First-principles data

crystal  system  theory  remark  change in formation energy at +2% biaxial strain in the (001) plane in the most favourable orientation (charge -1, Fermi level at the valence band top) [meV]
c-Si  Zn_Si-H_i complex, most stable configuration of each charge state  hybrid DFT (HSE06)  it may have changed its form  -357